{"formula": "monoclinic C15H10F5NO", "sg": "Cc", "xc": "r2SCAN+rVV10 shifted to the HSE06 gap", "refractive index n_c at 589 nm": 1.61, "refractive index n along [010] at λ = 589 nm": 1.77, "refractive index along a* (λ = 589 nm)": 1.86}
{"formula": "triclinic Bi2O3", "sg": "P1", "xc": "r2SCAN shifted to the HSE06 gap+SOC", "refractive index at 40° from [001] at a wavelength of 589 nm": 2.58, "589 nm refractive index along an indicatrix axis inclined at 17° to a": 2.72, "refractive index at 51° from [001] at a wavelength of 589 nm": 2.74}
{"formula": "Mg3Ga2Br8", "sg": "C2/m", "xc": "r2SCAN+rVV10 shifted to the HSE06 gap", "refractive index n along [010] at λ = 589 nm": 1.99, "refractive index n_c at 589 nm": 2.00, "refractive index along a* (λ = 589 nm)": 2.05}
{"formula": "hexagonal BaCF2O3Zn", "sg": "P6_3/m", "xc": "r2SCAN shifted to the HSE06 gap", "n_⊥c (λ = 589 nm)": 1.69, "refractive index n_c at 589 nm": 1.59}